Computed values

OFR2 gives a neutral Al vacancy (V$_{Al}$) (site 4 of 5) in tetragonal Sr$_2$AuAl$_7$ (P4mm) (40-atom supercell, referenced to the pure elements) (remark: doubtful: it includes the strain energy of another functional's geometry) an E$_{form}$ of 1.6 eV.
WC predicts that a (001) film of BaMgS$_2$ (thickness t ≈ 9 Å (ordered-cell indices), Sr substitution at the outermost Ba sites) has an electron affinity of 2.0 eV.